Calculated properties

| Compound | Space group | Method | Remark | Result |
|---|---|---|---|---|
| cubic Si4GeC3 | P-43m | r2SCAN | - | V/N 12.7 Å³ per atom |
| orthorhombic Cu2InAl3 | Fmm2 | PBE | doubtful: it includes the strain energy of another functional's geometry | heat of formation -0.03 eV atom⁻¹ |
| rhombohedral TiAlO3 | R3c | PBEsol | - | density of states N(E) averaged over approximately EF ± 0.4 eV 0.497 states/eV per atom; spin polarization near the Fermi level 91.69 %; maximum site-projected spin moment 0.876 μ_B; mixing enthalpy with respect to R-3c Al2O3 and R-3c Ti2O3 140.6 meV per atom |
| cubic Si4Ge3C | P-43m | PBE | - | V/N 18.4 Å³ per atom |